Simulation summary

InY2B2 (Cmmm) | r2SCAN | C11 243 GPa | C12 42.4 GPa | C13 25.4 GPa | C22 102 GPa | C23 60.5 GPa | C33 153 GPa
GdHF10B2 (P21/m) | r2SCAN | C46 9.7 GPa